Calculated properties

According to GGA-PBEsol, Zn diffusion along the Σ5 (210)[001] symmetric tilt grain boundary in fcc Al (remark: the same calculation in r2SCAN missed its lab check) has a Zn_Al–V_Al pair migration barrier along [001] of 0.46 eV, a Zn_Al–V_Al pair migration barrier along [1-20] of 0.55 eV, an E_m of the Zn interstitial/interstitialcy along [001] of 0.46 eV and an E_m of the Zn interstitial/interstitialcy along [1-20] of 0.83 eV.